Simulation summary

A pair made of an interstitial hydrogen atom and a vacant oxygen site (H_i–Va_O) in alpha-quartz O2Si (q = +1) was studied in r2SCAN, where its Bader charge of Si (mean over 2 atoms 3.4 Å from the defect's centre) equals 3.23 e, its Bader charge of O (one atom 3.4 Å from the defect's centre) equals -1.62 e, its Bader charge of O (one atom 3.7 Å from the defect's centre) equals -1.65 e, its Bader charge of O (one atom 3.8 Å from the defect's centre) equals -1.62 e, its Bader charge of O (one atom 4.5 Å from the defect's centre) equals -1.61 e and its Bader charge of Si (mean over 2 atoms 4.8 Å from the defect's centre) equals 3.21 e. Within r²SCAN on r²SCAN+rVV10 geometries, a surface Si atom (bonded to 4 Ni and Si, and to W of the adsorbate; 0.2 Å above the adsorbate-free surface's top heavy atom) beside reacted WOCl4 (split into Cl3OW (on Ni and Si) and Cl (on Si)) on clean NiSi(010) (Pnma setting, b the shortest axis) (surface coverage 0.89 nm⁻²) (remark: the thin slab distorts; the surface is metastable, as it has a lower form; other products may be lower) is found to have a Bader charge of Si (ground state) of 0.32 e and a Bader charge of Si (with the core hole, counting its charge) of -0.54 e. A surface Si atom (bonded to 3 Si, and to Mg of the adsorbate; 0.1 Å above the adsorbate-free surface's top heavy atom) beside the adsorbed product of the step Si-H* + MgCp2 → Si-Mg(C5H5)* + CpH on Si(100)-(2×1) with the dangling bond of every dimer atom saturated by one H (surface coverage 0.85 nm⁻²) was studied in r²SCAN on r²SCAN+rVV10 geometries (remark: the product may have lower forms), where its Bader charge of Si (ground state) equals -0.46 e and its Bader charge of Si (with the core hole, counting its charge) equals -1.53 e. F on C's site next to a vacancy of C in 4H-SiC (space group P63mc) (4H polytype, charge +3, on the C site with 4 Si at 1.89 Å and the C site with 4 Si at 1.88 to 1.90 Å, atom: Si with 2 C at 1.93 to 1.94 Å and 1 Si at 2.36 Å, 1.4 Å from the defect) was studied in r2SCAN (remark: the vacancy's electrons may be shared out unevenly), where its Bader charge of Si (ground state) equals 1.09 e and its change in the Bader charge of Si (from the perfect crystal) equals -1.64 e. A pair made of a vacant nitrogen site and silicon on the nitrogen site (Va_N–Si_N) in β-N4Si3 (space group P63/m, no. 176) (charge +2, on the N site with 3 Si at 1.73 to 1.74 Å and the N site with 3 Si at 1.73 Å, atom: Si with 4 N at 1.68 to 1.94 Å, 2.6 Å from the defect) was studied in r2SCAN (remark: leaves out electrons in basins with no nucleus), where its Bader charge of Si (ground state) equals 3.05 e and its change in the Bader charge of Si (from the perfect crystal) equals -0.03 e.